We ran r²SCAN on HSE06 geometries on As<sub>O</sub> in monoclinic ZrO<sub>2</sub> (charge +2, spin 1/2, on the O site with 3 Zr at a mean 2.09 Å, about C1 symmetry, nucleus: Zr with 6 O at 2.05 to 2.21 Å and 1 As at 2.58 Å, 2.58 Å from the atom with the most spin) (remark: this charge is never the stable one; the isotropic part lacks core polarization; in a test radical the isotropic part was over 25% off the all-electron value) and found that its ⁹¹Zr anisotropic hyperfine coupling constant b (A∥ = a + 2b) is -5.57 MHz.